Computed values

When ordered PtTa0.75Nb0.25 [I4/mmm, tetragonal] is calculated with GGA-PBEsol, the volume per atom is 16 Å^3/atom.